Task: estimate the r²SCAN+rVV10 result for tetragonal BiLiOCl2 (0 0 1) (#129) (alternative slab cut).
Answer: surface energy 0.87 J/m2

Q: What does PBEsol barriers and modes in the five-frequency model give for Sb-doped Ag (dilute limit, +0.6 GPa, 285 °C) (remark: positive pressure is hydrostatic tension)?
A: The log10 of the solute's D in cm²/s is -15.61.